Calculated properties

gaseous SiF4, name: silicon tetrafluoride; ωB97M-V//ωB97X-D3(BJ); positive-ion energy change on relaxing from the neutral's geometry: -0.66 eV
gaseous GeCl3(OSiH3), name: trichloro(siloxy)germane; ωB97M-V//ωB97X-D3(BJ) (remark: the ion is at best metastable); positive-ion energy change on relaxing from the neutral's geometry: -0.97 eV
gaseous VOCl3, name: trichlorooxovanadium; ωB97M-V//ωB97X-D3(BJ); positive-ion energy change on relaxing from the neutral's geometry: -0.33 eV; energy change on structural relaxation of the anion after vertical electron attachment: -0.57 eV
gaseous TiCl4(CO), name: carbonyltetrachlorotitanium; ωB97M-V//ωB97X-D3(BJ); positive-ion energy change on relaxing from the neutral's geometry: -1.04 eV; energy change on structural relaxation of the anion after vertical electron attachment: -0.60 eV
gaseous VO(NH2), name: amidooxovanadium; ωB97M-V//ωB97X-D3(BJ) (remark: spin-contaminated); positive-ion energy change on relaxing from the neutral's geometry: -0.59 eV
gaseous Zr(NEtMe)4, name: tetrakis(ethylmethylamido)zirconium (TEMAZ); ωB97M-V//ωB97X-D3(BJ); positive-ion energy change on relaxing from the neutral's geometry: -0.71 eV
gaseous Ru(allyl)Br(CO)3, name: (allyl)bromotricarbonylruthenium; ωB97M-V//ωB97X-D3(BJ); positive-ion energy change on relaxing from the neutral's geometry: -0.62 eV
gaseous ZnEt2(NHMe2), name: (dimethylamine)diethylzinc; ωB97M-V//ωB97X-D3(BJ); positive-ion energy change on relaxing from the neutral's geometry: -0.87 eV
gaseous iPr, name: isopropyl radical; ωB97M-V//ωB97X-D3(BJ); positive-ion energy change on relaxing from the neutral's geometry: -0.34 eV
gaseous B(CF3)Cl2, name: dichloro(trifluoromethyl)borane; ωB97M-V//ωB97X-D3(BJ); positive-ion energy change on relaxing from the neutral's geometry: -1.00 eV; energy change on structural relaxation of the anion after vertical electron attachment: -0.52 eV
gaseous Zn(OSiH3), name: (siloxo)zinc; ωB97M-V//ωB97X-D3(BJ) (remark: the ion is at best metastable); positive-ion energy change on relaxing from the neutral's geometry: -0.25 eV
gaseous NbMe3, name: trimethylniobium; ωB97M-V//ωB97X-D3(BJ); positive-ion energy change on relaxing from the neutral's geometry: -0.58 eV; energy change on structural relaxation of the anion after vertical electron attachment: -0.31 eV
gaseous Te(NH2)2, name: diamidotellurium; ωB97M-V//ωB97X-D3(BJ); positive-ion energy change on relaxing from the neutral's geometry: -0.52 eV
gaseous BClI, name: chloroiodoboron; ωB97M-V//ωB97X-D3(BJ); positive-ion energy change on relaxing from the neutral's geometry: -1.28 eV; energy change on structural relaxation of the anion after vertical electron attachment: -0.80 eV
gaseous MgMeCl, name: chloro(methyl)magnesium; ωB97M-V//ωB97X-D3(BJ); positive-ion energy change on relaxing from the neutral's geometry: -0.68 eV
gaseous CoCl2(SMe2), name: dichloro(dimethyl sulfide)cobalt; ωB97M-V//ωB97X-D3(BJ) (remark: a ground state's spin is unsure); positive-ion energy change on relaxing from the neutral's geometry: -0.25 eV
gaseous W(CO)(N2), name: carbonyl(dinitrogen)tungsten; ωB97M-V//ωB97X-D3(BJ) (remark: a ground state's spin is unsure); positive-ion energy change on relaxing from the neutral's geometry: -0.21 eV
gaseous SiCl2Br2, name: dibromodichlorosilane; ωB97M-V//ωB97X-D3(BJ); positive-ion energy change on relaxing from the neutral's geometry: -0.59 eV
gaseous RhCp, name: (cyclopentadienyl)rhodium; ωB97M-V//ωB97X-D3(BJ); positive-ion energy change on relaxing from the neutral's geometry: -0.21 eV; energy change on structural relaxation of the anion after vertical electron attachment: -0.04 eV
gaseous SiH3(SMe), name: (methanethiolato)silane; ωB97M-V//ωB97X-D3(BJ); positive-ion energy change on relaxing from the neutral's geometry: -0.25 eV
gaseous InMe2(nPr), name: dimethyl(propyl)indium; ωB97M-V//ωB97X-D3(BJ); positive-ion energy change on relaxing from the neutral's geometry: -1.03 eV
gaseous Rh(Me-amd)(CO)2, name: dicarbonyl(N,N'-dimethylacetamidinato)rhodium; ωB97M-V//ωB97X-D3(BJ); positive-ion energy change on relaxing from the neutral's geometry: -0.39 eV
gaseous AlH2(SH), name: dihydrido(sulfanyl)aluminium; ωB97M-V//ωB97X-D3(BJ); positive-ion energy change on relaxing from the neutral's geometry: -0.52 eV
gaseous PH, name: phosphorus monohydride; ωB97M-V//ωB97X-D3(BJ); positive-ion energy change on relaxing from the neutral's geometry: 0.00 eV; energy change on structural relaxation of the anion after vertical electron attachment: 0.00 eV